Calculated properties

At the r²SCAN+rVV10 shifted to the HSE06 gap level, C13H17NO3 (P-1) shows an energy at which direct absorption first reaches 1 per micrometre of 4.01 eV, a calculated offset of the absorption onset above the band gap of 0.16 eV, an energy at which direct absorption first reaches 10 per micrometre of 4.03 eV, a linear absorption coefficient (direct transitions, 589 nm) of 0.00 per μm and an ideal solar cell efficiency η (thickness L = 0.5 μm, direct absorption) of 0.0 %.

At the r²SCAN shifted to the HSE06 gap level, Sr2B5O9(OH)·H2O (P1) shows an energy at which direct absorption first reaches 1 per micrometre of 7.35 eV, a calculated offset of the absorption onset above the band gap of 0.40 eV, an energy at which direct absorption first reaches 10 per micrometre of 8.52 eV, a linear absorption coefficient (direct transitions, 589 nm) of 0.00 per μm and an ideal solar cell efficiency η (thickness L = 0.5 μm, direct absorption) of 0.0 %.

According to r²SCAN+rVV10 shifted to the HSE06 gap, YBiO2Br2 (P4mm) has an energy at which direct absorption first reaches 1 per micrometre of 3.92 eV, a calculated offset of the absorption onset above the band gap of 0.48 eV, an energy at which direct absorption first reaches 10 per micrometre of 4.80 eV, a linear absorption coefficient (direct transitions, 589 nm) of 0.00 per μm and an ideal solar cell efficiency η (thickness L = 0.5 μm, direct absorption) of 0.1 %.

At the r²SCAN shifted to the HSE06 gap level, SrBr2O6 (Cc) shows an energy at which direct absorption first reaches 1 per micrometre of 6.11 eV, a calculated offset of the absorption onset above the band gap of 0.07 eV, an energy at which direct absorption first reaches 10 per micrometre of 6.26 eV, a linear absorption coefficient (direct transitions, 589 nm) of 0.00 per μm and an ideal solar cell efficiency η (thickness L = 0.5 μm, direct absorption) of 0.0 %.

According to r²SCAN+rVV10 shifted to the HSE06 gap, RhPCl2 (P3m1) has an energy at which direct absorption first reaches 1 per micrometre of 3.32 eV, a calculated offset of the absorption onset above the band gap of 0.42 eV, an energy at which direct absorption first reaches 10 per micrometre of 3.39 eV, a linear absorption coefficient (direct transitions, 589 nm) of 0.00 per μm and an ideal solar cell efficiency η (thickness L = 0.5 μm, direct absorption) of 1.8 %.

At the r²SCAN+rVV10 shifted to the HSE06 gap level, ThIn2Cl6 (P21/c) shows an energy at which direct absorption first reaches 1 per micrometre of 4.40 eV, a calculated offset of the absorption onset above the band gap of 0.11 eV, an energy at which direct absorption first reaches 10 per micrometre of 4.60 eV, a linear absorption coefficient (direct transitions, 589 nm) of 0.00 per μm and an ideal solar cell efficiency η (thickness L = 0.5 μm, direct absorption) of 0.0 %.

According to r²SCAN+rVV10 shifted to the HSE06 gap, Na2K3RbCl6 (C2/m) has an energy at which direct absorption first reaches 1 per micrometre of 6.40 eV, a calculated offset of the absorption onset above the band gap of 0.02 eV, an energy at which direct absorption first reaches 10 per micrometre of 7.10 eV, a linear absorption coefficient (direct transitions, 589 nm) of 0.00 per μm and an ideal solar cell efficiency η (thickness L = 0.5 μm, direct absorption) of 0.0 %.

According to r²SCAN shifted to the HSE06 gap, CrAlS3 (Pnma) has an energy at which direct absorption first reaches 1 per micrometre of 3.16 eV, a calculated offset of the absorption onset above the band gap of 0.19 eV, an energy at which direct absorption first reaches 10 per micrometre of 3.38 eV, a linear absorption coefficient (direct transitions, 589 nm) of 0.00 per μm and an ideal solar cell efficiency η (thickness L = 0.5 μm, direct absorption) of 3.1 %.

According to r²SCAN shifted to the HSE06 gap, ZrCeSr2O6 (P21/c) has an energy at which direct absorption first reaches 1 per micrometre of 4.62 eV, a calculated offset of the absorption onset above the band gap of 0.28 eV, an energy at which direct absorption first reaches 10 per micrometre of 4.69 eV, a linear absorption coefficient (direct transitions, 589 nm) of 0.00 per μm and an ideal solar cell efficiency η (thickness L = 0.5 μm, direct absorption) of 0.0 %.

According to r²SCAN+rVV10 shifted to the HSE06 gap, HgPbBaO2Br2 (Cm) has an energy at which direct absorption first reaches 1 per micrometre of 3.88 eV, a calculated offset of the absorption onset above the band gap of 0.02 eV, an energy at which direct absorption first reaches 10 per micrometre of 4.37 eV, a linear absorption coefficient (direct transitions, 589 nm) of 0.00 per μm and an ideal solar cell efficiency η (thickness L = 0.5 μm, direct absorption) of 0.1 %.

According to r²SCAN shifted to the HSE06 gap, SrCaBiCmO6 (P-1) has an energy at which direct absorption first reaches 1 per micrometre of 2.81 eV, a calculated offset of the absorption onset above the band gap of 0.24 eV, an energy at which direct absorption first reaches 10 per micrometre of 2.96 eV, a linear absorption coefficient (direct transitions, 589 nm) of 0.00 per μm and an ideal solar cell efficiency η (thickness L = 0.5 μm, direct absorption) of 6.4 %.

At the r²SCAN shifted to the HSE06 gap level, TlLiP2O7 (P21) shows an energy at which direct absorption first reaches 1 per micrometre of 4.78 eV, a calculated offset of the absorption onset above the band gap of 0.52 eV, an energy at which direct absorption first reaches 10 per micrometre of 5.11 eV, a linear absorption coefficient (direct transitions, 589 nm) of 0.00 per μm and an ideal solar cell efficiency η (thickness L = 0.5 μm, direct absorption) of 0.0 %.